Computed values

[Boltzmann equation in r²SCAN] KCaBiCl6 (space group P21), temperature: 300: average phonon linewidth-to-frequency ratio at 300 K from the Boltzmann transport equation with r2SCAN = 9.97 %
[r²SCANh, of the electrons alone, at long wavelengths] TiTaSbO6 (space group P-1): optical birefringence = 0.130, optical index n = 2.305
[HSE06] MgAlO(BO3) (space group Ccc2): maximum directional lattice thermal conductivity κ_lat at T = 300 K (BTE with HSE06 force constants) = 1.76 W/m·K
[r²SCAN+U] BaMnV2O8 (space group C2/m): bulk modulus B0 = 59 GPa
[r2SCAN] MnFeGe (space group P-3m1): heat of formation = -0.1 eV per atom
[HSE06] Sr3TaAs3O (space group Pnma): calculated VBM–CBM gap = 1.9 eV
[r²SCAN+U, with HSE06's ε∞] NaYMnWO6 (space group P21): static k value = 18
[the Bethe-Salpeter equation for an X-ray absorption spectrum (on r²SCAN's bands)] wurtzite GaP: P K-edge XANES first-peak cross section (BSE) = 0.31 Mb
[r2SCAN] LiMgInO3 (space group Imm2): largest principal value of the r2SCAN BTE lattice thermal conductivity tensor at 300 K = 9.32 W/m·K, increase in κL from natural abundance to isotopically pure at 300 K in r2SCAN = 0.31 %
[vdW-DF-cx] LaGeBi (space group Cmcm): D_calc = 8.42 g/cc, energy relative to the most stable decomposition products = -2 meV per atom, total density of states (TDOS) at EF = 0.32 per eV per atom
[r2SCAN] Y3CoO6 (space group Cmc21): site magnetic moment (max.) = 2.71 μB, saturation magnetisation μ_0M_s = 0.35 T, ferromagnetic stabilization energy relative to the lowest competing magnetic order = 1 meV per magnetic atom
[r2SCAN] Sc2In2S (space group R-3m): ratio of the second-largest to the largest principal plasma energy = 1, flat-surface solar absorptance = 41 %, T_vis (daylight, 10 nm thick film) = 31 %, −ε1/ε2 at 633 nm = 0.31, reflectance R at λ = 633 nm = 58 %, ΔR between polarizations at 633 nm = 9 points
[r2SCAN] YCoCu (space group Imma): bulk modulus B0 = 99 GPa
[HSE06] Cs3LaSb2O6 (space group P-3m1): calculated VBM–CBM gap = 4.0 eV
[r²SCAN+rVV10] Ag2Al2Te3Se (space group C2): total magnetic moment per atom = 0.0 μB per atom
[r2SCAN] Mg3Ag3Zn8 (space group Pm-3m), spin-restricted: heat of formation = 0.0 eV per atom